crystal; space group; lab value; method; remark; result
calcium hexafluoroplumbate; R3̄; -; r²SCAN; -; "density 6.001 g/cm³; mean distance to the nearest neighbour 2.149 Å; lattice constant a 6.939 Å; lattice constant c 7.193 Å; mean distance from the Ca site to its 12 nearest neighbours 2.639 Å"
Al₃Mo₄; Fmmm; -; r²SCAN; -; "density 7.248 g/cm³; mean distance to the nearest neighbour 2.682 Å; lattice constant a 3.226 Å; lattice constant b 4.385 Å; lattice constant c 30.11 Å; mean distance from the Al site to its 14 nearest neighbours 2.881 Å"
Al₂Ag₄Y₃; C2/m; -; r²SCAN; -; "density 6.374 g/cm³; mean distance to the nearest neighbour 2.776 Å; lattice constant a 10.80 Å; lattice constant b 4.595 Å; lattice constant c 8.724 Å; β of the conventional cell 115.1 °"
LiNaAl2Se4; I-42m; -; GGA-PBEsol; -; "density 3.371 g/cm³; mean distance to the nearest neighbour 2.477 Å; lattice constant a 5.519 Å; lattice constant c 12.93 Å; mean distance from the Na site to its 4 nearest neighbours 2.753 Å"
CuSc₂; I4/mmm; -; r²SCAN; -; "density 4.236 g/cm³; mean distance to the nearest neighbour 2.787 Å; lattice constant a 3.222 Å; lattice constant c 11.59 Å; mean distance from the Cu site to its 12 nearest neighbours 2.932 Å"
Ta2IrCo3Ni2; Cmmm; -; r²SCAN; -; "density 14.13 g/cm³; mean distance to the nearest neighbour 2.549 Å; lattice constant a 7.246 Å; lattice constant b 7.406 Å; lattice constant c 3.716 Å; mean distance from the Ir site to its 12 nearest neighbours 2.627 Å"
Hf7Mn2; C2/m; -; r²SCAN; -; "density 13.02 g/cm³; mean distance to the nearest neighbour 2.690 Å; lattice constant a 10.89 Å; lattice constant b 3.243 Å; lattice constant c 10.40 Å; β of the conventional cell 109.2 °"
In4AlP2Sb3; Imm2; -; r²SCAN; -; "density 5.072 g/cm³; mean distance to the nearest neighbour 2.661 Å; lattice constant a 4.384 Å; lattice constant b 4.414 Å; lattice constant c 30.91 Å; mean distance from the P site to its 4 nearest neighbours 2.577 Å"
Al₃NiAg₂Mo₂; P4mm; -; r²SCAN; -; "density 7.558 g/cm³; mean distance to the nearest neighbour 2.668 Å; lattice constant a 3.772 Å; lattice constant c 8.450 Å; mean distance from the Ni site to its 12 nearest neighbours 2.743 Å"
Sc₂SmO₄Cl; P4/mmm; -; GGA-PBEsol; -; "density 4.708 g/cm³; mean distance to the nearest neighbour 2.230 Å; lattice constant a 3.735 Å; lattice constant c 8.588 Å; mean distance from the Sc site to its 4 nearest neighbours 2.019 Å"
β-tungsten; -; density = 19 g/cm³ (β (A15)), a = 5.048 Å (A15, 293 K); r²SCAN; -; "density 18.92 g/cm³; mean distance to the nearest neighbour 2.601 Å; lattice constant a 5.053 Å; mean distance from the W site to its first shell of neighbours 2.912 Å"
Mo₂W₂AlTa; I4/mmm; -; r²SCAN; -; "density 13.34 g/cm³; mean distance to the nearest neighbour 2.730 Å; lattice constant a 4.521 Å; lattice constant c 18.70 Å; mean distance from the Al site to its 8 nearest neighbours 2.736 Å"
Al₃CuPtNi; Pmm2; -; GGA-PBEsol; -; "density 6.957 g/cm³; mean distance to the nearest neighbour 2.460 Å; lattice constant a 4.194 Å; lattice constant b 4.204 Å; lattice constant c 5.391 Å; mean distance from the Ni site to its 10 nearest neighbours 2.726 Å"
IrVSe₄; C2/m; -; rev-vdW-DF2; -; "density 7.672 g/cm³; mean distance to the nearest neighbour 2.504 Å; lattice constant a 12.75 Å; lattice constant b 3.564 Å; lattice constant c 5.962 Å; β of the conventional cell 116.7 °"
Ge2BiSc3Te8; Pm; -; r²SCAN+rVV10; -; "density 5.894 g/cm³; mean distance to the nearest neighbour 2.877 Å; lattice constant a 7.211 Å; lattice constant b 4.134 Å; lattice constant c 14.47 Å; β of the conventional cell 99.45 °"
Cr8Pt; I4/mmm; -; r²SCAN; -; "density 9.485 g/cm³; mean distance to the nearest neighbour 2.391 Å; lattice constant a 8.627 Å; lattice constant c 2.874 Å; mean distance from the Cr site to its 14 nearest neighbours 2.648 Å"
K₂CAs₂; C2/m; -; HSE; -; "density 2.475 g/cm³; mean distance to the nearest neighbour 2.273 Å; lattice constant a 7.082 Å; lattice constant b 6.919 Å; lattice constant c 6.899 Å; β of the conventional cell 107.7 °"
CdAg₂GeS₂Se₂; Fmm2; -; HSE; -; "density 5.190 g/cm³; mean distance to the nearest neighbour 2.395 Å; lattice constant a 8.041 Å; lattice constant b 8.255 Å; lattice constant c 12.01 Å; mean distance from the Cd site to its 4 nearest neighbours 2.631 Å"
HgCu₂GeSe₃Te; Aem2; -; r²SCAN; -; "density 6.466 g/cm³; mean distance to the nearest neighbour 2.465 Å; lattice constant a 8.354 Å; lattice constant b 8.324 Å; lattice constant c 11.30 Å"
Cd₃SeTe₂; P3̄m1; -; r²SCAN; -; "density 7.039 g/cm³; mean distance to the nearest neighbour 2.960 Å; lattice constant a 4.198 Å; lattice constant c 20.75 Å; mean distance from the Cd site to its 6 nearest neighbours 2.979 Å"
GaAlCdPtSc₄; R3m; -; r²SCAN; -; "density 6.228 g/cm³; mean distance to the nearest neighbour 2.813 Å; lattice constant a 4.783 Å; lattice constant c 23.58 Å; mean distance from the Cd site to its 14 nearest neighbours 3.144 Å"
Mg₅CdTe₆; P3m1; -; r²SCAN; -; "density 4.072 g/cm³; mean distance to the nearest neighbour 2.800 Å; lattice constant a 4.582 Å; lattice constant c 22.42 Å; mean distance from the Mg site to its 4 nearest neighbours 2.799 Å"
V2Os; P-3m1; -; GGA-PBEsol; -; "density 12.28 g/cm³; mean distance to the nearest neighbour 2.544 Å; lattice constant a 4.142 Å; lattice constant c 2.659 Å; mean distance from the Os site to its 14 nearest neighbours 2.747 Å"
BaHg2; Imma; -; GGA-PBEsol; -; "density 10.03 g/cm³; mean distance to the nearest neighbour 3.148 Å; lattice constant a 5.138 Å; lattice constant b 7.884 Å; lattice constant c 8.800 Å; mean distance from the Hg site to its 4 nearest neighbours 3.039 Å"
BiSnCu; I4mm; -; r²SCAN+rVV10; -; "density 9.394 g/cm³; mean distance to the nearest neighbour 2.865 Å"
HfReSe₄; Cmmm; -; r²SCAN; -; "density 7.970 g/cm³; mean distance to the nearest neighbour 2.533 Å; lattice constant a 8.703 Å; lattice constant b 8.727 Å; lattice constant c 3.734 Å; mean distance from the Hf site to its 6 nearest neighbours 2.630 Å"
Ga₃Nb₄; P6/mmm; -; GGA-PBEsol; -; "density 8.574 g/cm³; mean distance to the nearest neighbour 2.597 Å; lattice constant a 5.100 Å; lattice constant c 4.993 Å; mean distance from the Ga site to its 12 nearest neighbours 2.772 Å"
YPS; Pnma; -; GGA-PBEsol; -; "density 4.455 g/cm³; mean distance to the nearest neighbour 2.591 Å; lattice constant a 16.65 Å; lattice constant b 3.651 Å; lattice constant c 3.727 Å; mean distance from the P site to its 2 nearest neighbours 2.343 Å"
Ti₂Al₃Ta₂; R3̄m; -; r²SCAN; -; "density 7.787 g/cm³; mean distance to the nearest neighbour 2.686 Å; lattice constant a 4.570 Å; lattice constant c 19.05 Å; mean distance from the Al site to its 8 nearest neighbours 2.772 Å"
HfTiNbGe; P4mm; -; r²SCAN; -; "density 9.200 g/cm³; mean distance to the nearest neighbour 2.822 Å; lattice constant a 3.427 Å; lattice constant c 6.024 Å; mean distance from the Ge site to its 14 nearest neighbours 3.026 Å"
face-centered cubic argon; -; density = 1.78 g/cm³ (fcc), a = 5.47 Å (fcc, higher-temperature entry of two); HSE06+D3; doubtful: two programs disagree under rVV10; "density 1.520 g/cm³; mean distance to the nearest neighbour 3.952 Å; lattice constant a 5.589 Å; mean distance from the Ar site to its 12 nearest neighbours 3.952 Å"
Nb6FeSb2; P-62m; -; r²SCAN; -; "density 8.710 g/cm³; mean distance to the nearest neighbour 2.689 Å; lattice constant a 7.375 Å; lattice constant c 3.468 Å; mean distance from the Sb site to its 9 nearest neighbours 2.861 Å"